First-principles data

- monoclinic CO6Si2 [No. 5], ε_biax = +1.5% in the (001) plane: HSE computed band gap 8.07 eV
- CsVN2 [Fd-3m], +1% uniaxial strain along [110], other dimensions held: r²SCAN computed band gap 0.74 eV
- trigonal F6MoSb [No. 147]: HSE (remark: not the ground state; doubtful: the cells may be in different spin or electronic states, so their differences needn't come from the stated change) computed band gap 2.97 eV
- rhombohedral MgPb3Se2Te2 [No. 160], ε_biax = -1% in the (10-10) plane: HSE computed band gap 0.91 eV
- cubic intermetallic TaNiAgAl [No. 216]: HSE computed band gap 0.00 eV
- CO2 [P42/mnm], at 2 GPa: PBEsol+D3 computed band gap 6.56 eV
- tetragonal intermetallic Ti3MoCo2Cu2 [No. 99]: OFR2 computed band gap 0.00 eV
- tetragonal intermetallic Hf4MnCu [No. 123]: r²SCAN computed band gap 0.00 eV